Calculated properties

| compound | system | functional | remark | log10(k$_{des}$/s⁻¹) at 200 °C | log10(k$_{des}$/s⁻¹) at 300 °C | log10(k$_{des}$/s⁻¹) at 400 °C |
|---|---|---|---|---|---|---|
| HiPr-amd adsorbed on Al/Cu-terminated θ-CuAl2(101) | HiPr-amd: N,N'-diisopropylacetamidine | detailed balance with unit sticking on optB88-vdW//rev-vdW-DF2 | the same calculation in rev-vdW-DF2 missed its lab check on binding energies | 3.5 | 6.2 | 8.0 |
| cyclo-CH$_{2}$CH$_{2}$CH$_{2}$CH$_{2}$CH$_{2}$/CoSi$_{2}$(110) (Co/Si termination) | - | detailed balance with unit sticking on optB88-vdW//rev-vdW-DF2 | the same calculation in rev-vdW-DF2 missed its lab check on binding energies | 9.8 | 10.8 | 11.5 |
| Ru(EtCp)2 adsorbed on Al/Ru-terminated RuAl(110) | - | detailed balance with unit sticking on rev-vdW-DF2 | this method missed its lab check on binding energies | 4.1 | 6.5 | 8.2 |
| Al(C$_{2}$H$_{5}$)Cl$_{2}$* on Al-terminated NiAl(100) | - | detailed balance with unit sticking on r2SCAN+rVV10//rev-vdW-DF2 | the same calculation in rev-vdW-DF2 missed its lab check on binding energies | -11.4 | -6.4 | -2.9 |